Task: estimate the HSE06 hybrid DFT result for GaIn₄P₄As (Imm2).
Answer: lowest Γ-point phonon frequency excluding acoustic modes (imaginary reported as negative) 51.12 1/cm

Task: estimate the mBEEF result for Zr₃Sc (P6̄m2).
Answer: DOS within ~0.2 eV of E_F 1.018 states/eV per atom and ⟨v_F⟩ 2.409 10⁵ m/s

Task: estimate the WC result for Sr₂OPo (P4/nmm) (+4.5% shear strain between [001] and [110]).
Answer: calculated minimum direct energy gap 1.750 eV

Task: estimate the DFT-LDA result for Na2TlPSe4 (I-42m) (remark: doubtful).
Answer: hole effective mass (harmonic mean over directions) 0.937 m_0

In experiments on TiAl3 (phase not stated), the band gap is 0 eV (metallic, no gap).
Q: What does BEEF-vdW give for titanium trialuminide (Fmmm)?
A: The calculated E_g is 0.0 eV.

Task: estimate the DFT-LDA result for ScTlSnBr6 (P312) (+0.75% uniaxial strain along [1-100]).
Answer: calculated E_g 2.4 eV

Q: What does WC give for In₂Au₂SeS₃ (Cm) (remark: doubtful)?
A: The hole effective mass (harmonic mean over directions) is 0.760 m_0.

Task: estimate the HSEsol result for K2LiAlH6 (Fm-3m) (+1.6% biaxial strain in the (001) plane, other dimensions held).
Answer: calculated E_g 3.2 eV